Sulfur at the oxygen position complexed with aluminum at the silicon position in α-quartz silica [P3221] (defect charge of -1) was studied in r2SCAN (remark: such values missed their lab check), where its initial-state O 1s core-level shift ΔEB with respect to the perfect crystal for the atom at 3.3 Å from the defect centre equals -0.88 eV, its initial-state Si 2p core-level shift ΔEB with respect to the perfect crystal for the atom at 3.4 Å from the defect centre equals -1.26 eV, its initial-state O 1s core-level shift ΔEB with respect to the perfect crystal for the atom at 3.5 Å from the defect centre equals -0.85 eV, its initial-state Si 2p core-level shift ΔEB with respect to the perfect crystal for the atom at 3.7 Å from the defect centre equals -1.21 eV, its initial-state O 1s core-level shift ΔEB with respect to the perfect crystal for the atom at 3.7 Å from the defect centre equals -0.70 eV and its initial-state ΔEB(O 1s), defective minus perfect crystal, for a single atom 3.8 Å from the defect centre (lower signed value of 2 site types there) equals -0.95 eV.

Within r2SCAN, tin at the hafnium position complexed with aluminum at the hafnium position in monoclinic hafnium oxide [P21/c] (defect charge of -3) (remark: such values missed their lab check) is found to have an initial-state ΔEB(O 1s) w.r.t. perfect crystal (one atom at r = 3.2 Å from defect center, 2nd highest value of 3 site types at this r) of -0.77 eV, an initial-state ΔEB(O 1s), defective minus perfect crystal, for a single atom 3.2 Å from the defect centre (highest signed value of 3 site types there) of -0.68 eV, an initial-state O 1s core-level shift ΔEB with respect to the perfect crystal for the atom at 3.3 Å from the defect centre of -1.42 eV, an initial-state O 1s core-level shift ΔEB with respect to the perfect crystal for the atom at 3.4 Å from the defect centre of -0.75 eV, an initial-state O 1s core-level shift ΔEB with respect to the perfect crystal for the atom at 3.8 Å from the defect centre of -0.51 eV and an initial-state O 1s core-level shift ΔEB with respect to the perfect crystal for the atom at 4.1 Å from the defect centre of -0.98 eV.

A zirconium vacancy complexed with fluorine at the oxygen position in monoclinic zirconia [P21/c] (net charge -3, at the O lattice position having 3 Zr atoms 2.05 to 2.16 Å away) was studied in r2SCAN (remark: such values missed their lab check), where its initial-state O 1s core-level shift ΔEB with respect to the perfect crystal for the atom at 3.3 Å from the defect centre equals -0.37 eV, its initial-state O 1s core-level shift ΔEB with respect to the perfect crystal for the atom at 3.4 Å from the defect centre equals -0.46 eV, its initial-state ΔEB(O 1s), defective minus perfect crystal, for a single atom 3.5 Å from the defect centre (lower signed value of 2 site types there) equals -0.96 eV, its initial-state O 1s core-level binding energy shift relative to the pristine crystal for an atom 3.5 Å from the defect center (higher value of 2 inequivalent site types at that distance) equals -0.42 eV and its initial-state O 1s core-level shift (CLS) in binding energy vs. pristine bulk, mean over 2 atoms 3.6 Å from the defect centre equals -0.34 eV.